wurtzite ZnO (P63mc), Li on Zn's site next to Mg on Zn's site, charge 0, spin 1/2, about Cs symmetry, nucleus: Zn with 4 O at 1.93 to 2.02 Å, 2.02 Å from the atom with the most spin | HSE (remark: the isotropic part lacks core polarization) | principal ⁶⁷Zn hyperfine value (smallest in size): -14.7 MHz | principal ⁶⁷Zn hyperfine value (middle in size): -21.9 MHz | principal ⁶⁷Zn hyperfine value (largest in size): -22.2 MHz